Simulation summary

Calculations on tetragonal ordered MgZnHf0.5Ti0.5Ir in P-4m2, #115 with PBEsol yield a bulk elastic modulus of 146 GPa.